When Li2TlI3 (space group No. 115) (external pressure of 4 GPa) is calculated with AM05 (remark: without LO-TO splitting), the highest Γ-point phonon frequency is 424 cm^-1.
We ran DFT (PBEsol) on MnPtNi4 (space group No. 65) (-1.5% uniaxial strain parallel to [100]) (remark: without LO-TO splitting) and found that its highest Γ-point phonon frequency is 269 cm^-1.
We ran r2SCAN+D3(BJ) on indium monotelluride (space group No. 160) (remark: without LO-TO splitting) and found that its highest Γ-point phonon frequency is 206 cm^-1.
We ran r2SCAN+D3(BJ) on SbH (space group Ama2) (remark: without LO-TO splitting) and found that its highest Γ-point phonon frequency is 1884 cm^-1.
We ran hybrid DFT (HSE06) on ScCoFeGe2 (space group I-4m2) (remark: without LO-TO splitting) and found that its highest Γ-point phonon frequency is 362 cm^-1.
We ran DFT (r2SCAN) on SrMgS2O8 (space group No. 164) (remark: without LO-TO splitting) and found that its highest Γ-point phonon frequency is 1207 cm^-1.
We ran DFT (r2SCAN) on RuGa2Al6 (space group P-62m) (remark: without LO-TO splitting) and found that its highest Γ-point phonon frequency is 335 cm^-1.
When Pt2Se3Te (space group No. 156) (+1% uniaxial strain parallel to [1-100]) is calculated with rVV10 (remark: without LO-TO splitting), the highest Γ-point phonon frequency is 199 cm^-1.
We ran DFT (r2SCAN) on Ba2LaNbO6 (space group No. 12) (uniaxial [100] strain of +2%, laterally clamped) (remark: without LO-TO splitting) and found that its highest Γ-point phonon frequency is 750 cm^-1.
We ran MACE-MPA-0 (machine-learned potential) on Sn3C2Ge (space group No. 44) (remark: without LO-TO splitting) and found that its highest Γ-point phonon frequency is 468 cm^-1.
When silicon ditelluride (space group No. 72) (external pressure of 6 GPa) is calculated with rVV10 (remark: without LO-TO splitting), the highest Γ-point phonon frequency is 368 cm^-1.
When Ca3Hf3Sb2P4 (space group No. 2) is calculated with DFT (r2SCAN) (remark: without LO-TO splitting), the highest Γ-point phonon frequency is 327 cm^-1.
We ran SG4 on gallium tantalate (space group No. 65) (remark: without LO-TO splitting) and found that its highest Γ-point phonon frequency is 817 cm^-1.
When Ca2Sc2O5 (space group No. 12) is calculated with rigid-ion Morse (force field) (remark: without LO-TO splitting), the highest Γ-point phonon frequency is 780 cm^-1.
We ran DFT (PBEsol) on Ca3Li2Al (space group No. 123) (remark: without LO-TO splitting) and found that its highest Γ-point phonon frequency is 268 cm^-1.
When AlPt2In (space group No. 63) is calculated with SevenNet-0 (machine-learned potential) (remark: without LO-TO splitting), the highest Γ-point phonon frequency is 331 cm^-1.